First-principles data

## ordered GaSe0.75S0.25 (P3m1, #156), Hg_Ga defect (site 6 of 8), 1 in every 24 substituted
PBE+D3(BJ) results
unit cell dimension a: 3.763 angstrom
lattice parameter c: 31.24 angstrom
mean dopant–neighbour distance over the 4 closest atoms: 2.582 angstrom
relative change in volume per atom: 0.101 %

## ordered NbAs0.5P0.5 (Cm, #8), Hf_Nb defect (site 5 of 6), dopant: Hf, 5.56%
DFT (PBEsol) results
unit cell dimension a: 11.98 angstrom
b: 3.371 angstrom
lattice parameter c: 10.20 angstrom
mean dopant–neighbour distance over the 6 closest atoms: 2.606 angstrom
relative change in volume per atom: 0.652 %

## beta-TiCl3, Zr_Ti defect, dopant: Zr, 16.7%
PBE+D3(BJ) results
unit cell dimension a: 6.216 angstrom
lattice parameter c: 5.715 angstrom
mean dopant–neighbour distance over the 6 closest atoms: 2.501 angstrom
relative change in volume per atom: 2.466 %

## Ga2Al3Sb5 (Cm)
DFT (r2SCAN) results
unit cell dimension a: 7.552 angstrom
b: 4.360 angstrom
lattice parameter c: 17.97 angstrom